LC-ωPBE-D3(BJ)/SMD//B3LYP-D4 run on the aqueous oxidation of the Si-P bond of SiH2(OH)-PH2 (a cluster model of phosphorus-doped silicon) by peracetic acid with HF, 3 further explicit waters, etchant at 1 mol/L, its parts already together, multistep oxidation (remark: this method missed its lab check) finished: complexation free energy at 25 °C (reactant complex minus separated reactants) = 20.5 kJ/mol, ΔG(INT) vs. separated reactants (adduct, 25 °C) = 53.2 kJ/mol, Gibbs free energy of TS2 relative to separated reactants (P–O formation, Si–P cleavage, O–O cleavage and 2 H transfers, 25 °C) = 100.9 kJ/mol, ΔG of the product complex vs. separated reactants (25 °C) = -422.1 kJ/mol
rev-vdW-DF2 run on reaction Si2H6* → SiH3SiH2* + H* on Si-terminated PtSi(011) (axes b < a < c) precovered with 3.8 CH3 per nm², simulation cell of 1.58 nm² in the surface plane (remark: not checked against measurements) finished: energy change of the surface reaction, each species adsorbed on its own = -1.28 eV
DD-PBE0 on r²SCAN geometries run on Fe atom dissolved interstitially in amorphous HfO2, q = +2, EF = Eg/2 above the VBM, average of the lowest-energy sites of all cells (remark: not checked against measurements; a learned potential made the glass; the glass settled further in some cells) finished: dissolution energy with respect to a free Fe atom = -4.02 eV
transition-state theory with Eckart tunneling on CCSD(T)//ωB97X-D3(BJ) run on gas-phase ligand-exchange reaction Pt(CH2CHCH2)2 + AlH3 → PtH(CH2CHCH2) + AlH2(CH2CHCH2) (remark: not checked against measurements; in ωB97M-V at 300 °C it's limited by the products' separation, so only an upper bound; a lower saddle may exist; overstated, as the saddle lies below the reactants; the pair may be trapped as a complex; its basis overbinds saddles with such heavy atoms, so the barrier is probably too low) finished: log10 of the bimolecular rate constant in cm³/(molecule·s) at 100 °C (high-pressure limit) = -20.0, log10 of the bimolecular rate constant in cm³/(molecule·s) at 200 °C (high-pressure limit) = -17.1, log10 of the bimolecular rate constant in cm³/(molecule·s) at 300 °C (high-pressure limit) = -15.2, log10 of the bimolecular rate constant in cm³/(molecule·s) at 400 °C (high-pressure limit) = -13.9
rev-vdW-DF2 run on CH2C on the Al/Cu-terminated η2-CuAl(001) surface, with a the longest and b the shortest cell axis finished: nearest-neighbour C_ads–Al_surf distance = 2.03 Å, adsorbate C–C bond length = 1.34 Å, d(C–H) in the adsorbate = 1.10 Å
PBEsol on HSE06 geometries run on 3C-silicon carbide in F-43m, #216, Mo_Si center, 3C polytype, charge 0, spin 1, about Td symmetry, nucleus: C with 4 Si at 1.89 Å, 3.62 Å from the atom with the most spin, mean of 12 alike finished: A_iso(¹³C) = 0.05 MHz, ¹³C anisotropic hyperfine parameter b (A∥ = a + 2b) = 0.36 MHz, N↑ − N↓ in the atom's Voronoi cell = 0.002 electrons
DD-r²SCAN run on bixbyite indium oxide in Ia-3, #206, Te_O center, lowest-energy configuration for each charge state (remark: not checked against measurements) finished: minimum principal component of the elastic dipole tensor, charge state +2, Fermi level at the valence band maximum (positive for expansion) = 20.5 eV, middle eigenvalue of the elastic dipole tensor, charge state +2, EF at the valence band maximum (positive for lattice expansion) = 25.3 eV, P_max(q = +2, EF = E_VBM), largest eigenvalue of the elastic dipole tensor (positive = expansion) = 33.9 eV
r2SCAN meta-GGA run on a-In-Ga-O (cation ratio In:Ga = 1:1), O atom (bonded to 2 In and 1 Ga; 2.49 Å from the defect) at an O vacancy with one H 3.0 Å away (charge +1; as H on metal; the missing O was bonded to 2 In and 2 Ga; the metals nearest to the vacant site are In at 2.2 Å, Ga at 2.4 Å, Ga at 2.4 Å, In at 2.8 Å and Ga at 3.4 Å) (remark: not checked against measurements; a learned potential made the glass; without the cell's charged background, about 0.2 eV higher per unit of positive charge; with the core hole its sign may differ) finished: initial-state ΔBE(O 1s) vs. the O mean in the defect-free film = 0.28 eV, O 1s binding energy shift without final-state effects, relative to the same atom in the absence of the defect = 0.13 eV
TASK on r²SCAN geometries run on H_O-doped Zn2SnO4 (P4122) at 1.56% O-site occupancy, 7.7×10²⁰ cm⁻³, supercell with periodic neutral dopants, first shell 3 Zn and 1 Sn, lattice vectors of the undoped host (r2SCAN), local symmetry 1, scalar-relativistic (no SOC) (remark: not checked against measurements; the Fermi level is uncertain) finished: Fermi energy measured from the bottom of the conduction band = 0.732 eV
DFT (PBEsol) run on P21/c ZrO2 with 6.25% of the cations replaced by Ba, charge-balanced by O vacancies at 3.12% site concentration, in-plane cell vectors of the polar phase's (001) plane scaled by 0% biaxial strain, own orientation of lowest energy, one special quasi-random Zr30Ba2O62 cell (remark: not checked against measurements) finished: ΔE relative to the polar Pca2_1 film = -22.5 meV per formula unit
transition-state theory on r²SCAN+rVV10 run on amorphous-phase InGaZnO4, reaction Zn-O + NH3 → Zn-NH2 + H-O of one molecule with one Zn-O bond, one 1.97-Å bond chosen as typical, the Zn under attack bonded to 5 O, the departing O to 1 Ga, 1 Zn and 1 In at 99° and 126° to that bond (remark: not checked against measurements; a learned potential made the glass; other bonds change too; may be several orders of magnitude too high; the search is unsure in glasses with a metal; includes the molecule's move from another atom, where it may react more easily; the attacked bond doesn't fully break; no tunnelling or back reaction) finished: intrinsic rate constant at 25 °C with the molecule in place at the bond (log10 of the value in s⁻¹) = -6.8
rev-vdW-DF2 run on O transfer from adsorbed cyclo[CH(O)CHCH2CH2CHCH] to the Rh(100) surface to form adsorbed chd, chd: 1,3-cyclohexadiene (remark: not checked against measurements) finished: energy change of the surface reaction, each species adsorbed on its own = -0.63 eV
DFT (PBEsol) run on a single Pt adatom on Ag(111) under 3% of biaxial compression (remark: the same calculation in r2SCAN+rVV10 missed its lab check on metal adatoms) finished: adatom adsorption energy E_ads (gas-phase atom as zero, negative if bound) = -4.153 eV
PBEsol on r²SCAN geometries run on monoclinic HfO2(010) between W(110) electrodes with 5.6 more O per nm², H on O's site (1.8 Å into the monoclinic HfO2(010) from the electrode's outer plane; nearest its centre are H at 0.0 Å, W at 1.9 Å and Hf at 2.1 Å) in a stack (remark: atoms' shifts narrowly missed their lab check; one small model of the interface; includes a wider rearrangement of the stack) finished: defect-induced W 4f core-level binding-energy shift without final-state effects, for an individual atom 1.9 Å from the defect centre = -0.44 eV, defect-induced Hf 4f core-level binding-energy shift without final-state effects, for an individual atom 2.1 Å from the defect centre = -0.12 eV, defect-induced Hf 4f core-level binding-energy shift without final-state effects, for an individual atom 2.2 Å from the defect centre = -0.24 eV, defect-induced O 1s core-level binding-energy shift without final-state effects, for an individual atom 2.4 Å from the defect centre = 0.08 eV, defect-induced O 1s core-level binding-energy shift without final-state effects, for an individual atom 2.5 Å from the defect centre = -0.19 eV, initial-state ΔBE(O 1s) due to the defect (single atom, lower ΔBE of 2 site types 2.7 Å from defect center) = -0.87 eV
r2SCAN meta-GGA run on wurtzite gallium nitride, (O_N–B_Ga) defect complex, charge +1, Cs symmetry, local vibrational mode: the 6th highest of 10, mostly of atoms other than the defect's B and O, in a phonon gap finished: KE(N)/KE(mode) for N at 1.53 Å from defect B (higher ratio of 2 such atoms) = 0.49, kinetic energy distribution (KED) fraction for the more weakly contributing of 2 N atoms located 1.53 Å from the defect B = 0.34
r²SCAN ΔSCF on HSE06 geometries run on Al2SiO5 film on the GaN(0001) substrate, Ga atom (bonded to 4 N at 1.86 to 1.98 Å; 1.9 Å from the defect's centre; 1.7 Å into the GaN from the interface at the N face (000-1) of GaN) at an N dangling bond (backed by three Ga) (charge -1; 1.1 Å into the GaN from the interface at the N face (000-1) of GaN) in a stack (remark: atoms' shifts narrowly missed their lab check; one small model of the interface) finished: Ga 2p XPS chemical shift relative to the average binding energy inside defect-free GaN = -0.77 eV
r2SCAN meta-GGA run on a-In-Zn-O (cation ratio In:Zn = 1:5), O atom (bonded to 5 Zn; 3.63 Å from the defect) at interstitial H (charge +1; as a hydroxyl; nearest metals Zn at 2.3 Å, Zn at 2.4 Å, Zn at 2.6 Å, Zn at 2.7 Å and Zn at 2.8 Å) (remark: such values missed their lab check; a learned potential made the glass; includes a lasting rearrangement of the glass) finished: C_Q (e²qQ/h) of ¹⁷O = 2.05 MHz, EFG asymmetry parameter η = 0.87
HSE06 hybrid DFT run on HfZrO4 in Pc, Ta on Hf's site next to Y on Zr's site, polar orthorhombic phase, Hf and Zr in alternate (001) planes, charge +1, spin 1/2, about C1 symmetry, nucleus: Hf with 7 O at 2.05 to 2.21 Å, 2.16 Å from the atom with the most spin (remark: a lower, rearranged state exists; the isotropic part lacks core polarization) finished: Hf-177 isotropic HFCC = -20.6 MHz, ¹⁷⁷Hf anisotropic hyperfine parameter b (A∥ = a + 2b) = 0.69 MHz
r²SCAN on r²SCAN+rVV10 geometries run on hydroxylated monoclinic ZrO2(-111), with 4.5 bridging OH per nm², N atom (in C4H13N2Si; bonded to 2 C and Si, and to Zr of the surface) of the adsorbed product of the step O-H* + SiH(NMe2)3 → O-SiH(NMe2)2* + HNMe2, coverage 0.75 per nm² (remark: the product may have lower forms) finished: Bader charge on N in the ground state = -1.49 e, final-state Bader charge of N, including the core-hole charge = -1.32 e, screening electrons gained by the adsorbate with the core hole (Bader count, which overstates charge transfer) = 0.17
r²SCAN+rVV10//rev-vdW-DF2 run on surface step [AlH2(Me-amd)]_ads → [AlH2]_ads + [Me-amd]_ads on the Cu(111) facet, Me-amd: N,N'-dimethylacetamidinate (remark: this method puts whole depositions too far uphill) finished: energy change of the surface reaction, each species adsorbed on its own = 0.59 eV
r2SCAN meta-GGA run on polar orthorhombic (Pca21) Hf0.5Zr0.5O2 with Ti on 12.5% of the cation sites, (111) film at +2% biaxial strain, one quasi-random Hf14Zr14Ti4O64 cell, uniform polarization reversal with oxygen crossing the cation planes, through Pbcm (remark: the same calculation in r2SCAN+rVV10 missed its lab check; real films switch at far lower fields) finished: ideal coercive field from the steepest point of the switching energy profile, forward = 13.5 MV/cm, ideal coercive field from the steepest point of the switching energy profile, backward = 14.5 MV/cm
r²SCAN+rVV10//rev-vdW-DF2 run on dissociation of adsorbed CH2CHO into adsorbed CH2CO and H on Pt(111) (remark: the same calculation in rev-vdW-DF2 missed its lab check) finished: transition-state energy relative to the adsorbed reactant = 0.32 eV
r²SCAN-D4//ωB97X-D3(BJ) run on gas-phase ligand-exchange reaction TaHCl4 + SiH4 → TaH2Cl3 + SiH3Cl (remark: not checked against measurements) finished: enthalpy change of the reaction at 298 K = 64.3 kJ/mol
DD-PBE0 on HSE06 geometries run on β-Ga2O3 in C2/m, Ca on Ga's site next to Zn on Ga's site, charge -1, spin 1/2, on the Ga site with 4 O at a mean 1.84 Å and the Ga site with 6 O at a mean 2.00 Å, about C1 symmetry, nucleus: Ga with 4 O at 1.83 to 1.87 Å, 3.38 Å from the atom with the most spin (remark: the isotropic part lacks core polarization) finished: isotropic hyperfine parameter a(⁶⁹Ga) = -15.7 MHz, axial hyperfine coupling constant b of ⁶⁹Ga (with A∥ = a + 2b) = 0.40 MHz